Calculated properties

According to r2SCAN+U, monoclinic YFeInO4 (Cm) has a V/N of 13.8 A^3/atom. According to r2SCAN+U, orthorhombic TiGeO2 (Pmm2) has a V/N of 14.3 A^3/atom. At the r2SCAN+rVV10 level, Cu2NiWS6 (P2/c) shows a V/N of 16.7 A^3/atom. According to r2SCAN+U, monoclinic Li9MnFe6(PO4)8 (Pm) has a V/N of 10.3 A^3/atom.